Simulation summary

Ba2LuBiAu2Te6 (C2/m) by DFT (r2SCAN) (remark: doubtful: it includes the strain energy of another functional's geometry) → formation energy -1.08 eV/atom